First-principles data

Formula; System; Method; Remark; Estimated outward translational kinetic energy of emitted HfFO2 far from the surface, given a recoil of 23.85 eV [eV]; Estimated outward translational kinetic energy of emitted HfFO2 far from the surface, given a recoil of 26.75 eV [eV]; Estimated outward translational kinetic energy of emitted HfFO2 far from the surface, given a recoil of 32.67 eV [eV]
reconstructed bare m-HfO2 (001), with O swapped for 2 F at 0.9 nm⁻²; recoil ejection of HfF from the surface, whole-group outward normal kick of HfF (shared ligands counted), surface bonds 6 Hf-O + 1 F-Hf, Hf depth 1.42 Å below the highest atom, 1.06 nm² cell at 0 K; r2SCAN molecular dynamics; not checked against measurements; 0.07; 4.30; 11.42